Simulation summary

| Formula | Symmetry | Case | Method | Result |
|---|---|---|---|---|
| Bi3SbTe6 | - | neutral Sb-on-Bi antisite (site 3 of 3) in a sheet, 20-atom cell, from the pure elements | PET-OMat-S (machine-learned potential) | defect formation energy 0.24 eV |
| Cd8S7Se | Cmmm | P substituting for S (site 2 of 3), 14.3% P | GGA-PBEsol | lattice constant a 7.726 Å; lattice constant b 21.81 Å; lattice constant c 3.813 Å; mean distance from the doped site to its 6 nearest neighbours 2.688 Å; change in volume per atom 0.012 % |
| WTaO$_{4}$ | P$\bar{4}$2$_{1}$m | neutral tantalum vacancy defect, 24 atoms/cell | SCAN | density of states within about 0.4 eV of the Fermi level 0.336 states/eV per atom |
| TeSe5 | C2 | - | r2SCAN+D3(BJ) | transverse speed of sound in a polycrystal 1.439 km/s; elastic Debye temperature 156.4 K |